Simulation summary

Within r2SCAN meta-GGA, an In atom (bonded to 6 O; 3.86 Å from the defect) at an O vacancy holding two H (charge 0; as two H on metals; the missing O was bonded to 2 Ga and 1 Zn; nearest metals Ga at 1.9 Å, Zn at 2.1 Å, Ga at 2.5 Å, Ga at 3.1 Å and Zn at 3.4 Å) in amorphous InGaZnO4 (remark: not checked against measurements; a learned potential made the glass; with the core hole its sign may differ) is found to have an initial-state chemical shift of the In 1s binding energy from its mean in the defect-free film of 0.09 eV and an In 1s binding energy shift without final-state effects, relative to the same atom in the absence of the defect of -0.14 eV.
Within r2SCAN meta-GGA, an In atom (with a share of the trapped electrons; neighbours O at 2.07, 2.14 and 2.15 Å; nearest metal In at 2.87 Å; 1.81 Å from the defect) at an O vacancy (charge 0; the missing O was bonded to 4 In; nearest metals In at 1.8 Å, In at 2.2 Å, In at 2.3 Å, In at 2.4 Å and Ga at 3.6 Å) in amorphous oxide of In and Ga in the atomic ratio 3:1 (remark: not checked against measurements; a learned potential made the glass; with the core hole its sign may differ) is found to have an initial-state chemical shift of the In 1s binding energy from its mean in the defect-free film of 0.33 eV and an In 1s binding energy shift without final-state effects, relative to the same atom in the absence of the defect of -0.21 eV.
An In atom (bonded to 5 O; to 6 O without the defect; 2.45 Å from the defect) at an O vacancy (charge +2; the missing O was bonded to 3 In and 1 Ga; nearest metals Ga at 2.2 Å, In at 2.3 Å, In at 2.4 Å, In at 2.5 Å and Zn at 3.2 Å) in In-Ga-Zn oxide (amorphous, 3:1:2 metal atomic ratio) was studied in r2SCAN meta-GGA (remark: not checked against measurements; a learned potential made the glass; without the cell's charged background, about 0.2 eV higher per unit of positive charge; with the core hole its sign may differ), where its initial-state chemical shift of the In 1s binding energy from its mean in the defect-free film equals -0.01 eV and its In 1s binding energy shift without final-state effects, relative to the same atom in the absence of the defect equals 0.42 eV.
An In atom (bonded to 5 O; 3.13 Å from the defect) at interstitial H (charge +1; as a hydroxyl; nearest metals In at 2.5 Å, Ga at 2.7 Å, In at 2.7 Å, In at 2.8 Å and In at 3.1 Å) in In-Ga-Zn oxide (amorphous, 2:1:1 metal atomic ratio) was studied in r2SCAN meta-GGA (remark: not checked against measurements; a learned potential made the glass; without the cell's charged background, about 0.2 eV higher per unit of positive charge; with the core hole its sign may differ), where its initial-state chemical shift of the In 1s binding energy from its mean in the defect-free film equals 0.22 eV and its In 1s binding energy shift without final-state effects, relative to the same atom in the absence of the defect equals 0.12 eV.
An In atom (bonded to 5 O; 3.62 Å from the defect) at interstitial H (charge -1; as a hydroxyl; nearest metals Zn at 2.3 Å, In at 2.6 Å, Ga at 2.7 Å, In at 2.8 Å and Ga at 2.8 Å) in amorphous In-Ga-Zn oxide (In:Ga:Zn = 1:1:4) was studied in r2SCAN meta-GGA (remark: not checked against measurements; a learned potential made the glass; it may ionize in a larger cell; metals trap two of the electrons, and in HSE06 such forms are almost never as stable as charge +1; without the cell's charged background, about 0.2 eV higher per unit of positive charge; with the core hole its sign may differ), where its initial-state chemical shift of the In 1s binding energy from its mean in the defect-free film equals 0.37 eV and its In 1s binding energy shift without final-state effects, relative to the same atom in the absence of the defect equals 0.07 eV.
An In atom (bonded to 4 O; to 5 O without the defect; 2.22 Å from the defect) at an O vacancy (charge +2; the missing O was bonded to 1 In, 1 Ga and 1 Zn; nearest metals Zn at 2.2 Å, In at 2.2 Å, Ga at 2.3 Å, Zn at 3.3 Å and In at 3.4 Å) in In-Ga-Zn oxide (amorphous, 4:2:3 metal atomic ratio) was studied in r2SCAN meta-GGA (remark: not checked against measurements; a learned potential made the glass; without the cell's charged background, about 0.2 eV higher per unit of positive charge; with the core hole its sign may differ), where its initial-state chemical shift of the In 1s binding energy from its mean in the defect-free film equals 0.31 eV and its In 1s binding energy shift without final-state effects, relative to the same atom in the absence of the defect equals 0.51 eV.
An In atom (neighbours O at 2.10, 2.12, 2.16, 2.19 and 2.35 Å; nearest metal Ga at 2.87 Å; 3.74 Å from the defect) at an O vacancy (charge +2; the missing O was bonded to 2 Ga and 1 Zn; nearest metals Ga at 1.8 Å, Zn at 2.0 Å, Ga at 2.7 Å, Zn at 3.0 Å and Zn at 3.5 Å) in In-Ga-Zn oxide (amorphous, 1:3:6 metal atomic ratio) was studied in r2SCAN meta-GGA (remark: not checked against measurements; a learned potential made the glass; includes a lasting rearrangement of the glass; without the cell's charged background, about 0.2 eV higher per unit of positive charge; with the core hole its sign may differ), where its initial-state chemical shift of the In 1s binding energy from its mean in the defect-free film equals 0.64 eV and its In 1s binding energy shift without final-state effects, relative to the same atom in the absence of the defect equals 0.44 eV.
Within r2SCAN meta-GGA, an In atom (bonded to 6 O; 3.16 Å from the defect) at an O vacancy holding one H (charge +1; as H on metal; the missing O was bonded to 2 In and 1 Ga; nearest metals Ga at 1.6 Å, In at 2.2 Å, In at 2.6 Å, In at 3.2 Å and In at 3.6 Å) in amorphous In-Ga-Zn oxide (In:Ga:Zn = 3:1:1) (remark: not checked against measurements; a learned potential made the glass; without the cell's charged background, about 0.2 eV higher per unit of positive charge; with the core hole its sign may differ) is found to have an initial-state chemical shift of the In 1s binding energy from its mean in the defect-free film of 0.49 eV and an In 1s binding energy shift without final-state effects, relative to the same atom in the absence of the defect of 0.57 eV.
An In atom (bonded to 6 O; 3.97 Å from the defect) at interstitial H (charge -1; as a hydroxyl; nearest metals In at 2.4 Å, In at 2.5 Å, In at 2.6 Å, In at 2.9 Å and In at 3.1 Å) in amorphous In-Ga-Zn oxide (In:Ga:Zn = 10:1:1) was studied in r2SCAN meta-GGA (remark: not checked against measurements; a learned potential made the glass; it may ionize in a larger cell; metals trap two of the electrons, and in HSE06 such forms are almost never as stable as charge +1; without the cell's charged background, about 0.2 eV higher per unit of positive charge; with the core hole its sign may differ), where its initial-state chemical shift of the In 1s binding energy from its mean in the defect-free film equals -0.23 eV and its In 1s binding energy shift without final-state effects, relative to the same atom in the absence of the defect equals -0.06 eV.
An In atom (neighbours O at 2.12, 2.14, 2.15, 2.19 and 2.21 Å; H at 1.95 Å; nearest metal Ga at 3.09 Å; 1.95 Å from the defect) at an O vacancy holding one H (charge +1; as H on metal; the missing O was bonded to 3 In and 1 Ga; nearest metals In at 2.2 Å, In at 2.3 Å, Zn at 2.8 Å, In at 2.8 Å and Ga at 3.3 Å) in In-Ga-Zn oxide (amorphous, 4:1:1 metal atomic ratio) was studied in r2SCAN meta-GGA (remark: not checked against measurements; a learned potential made the glass; without the cell's charged background, about 0.2 eV higher per unit of positive charge; with the core hole its sign may differ), where its initial-state chemical shift of the In 1s binding energy from its mean in the defect-free film equals 0.05 eV and its In 1s binding energy shift without final-state effects, relative to the same atom in the absence of the defect equals 0.17 eV.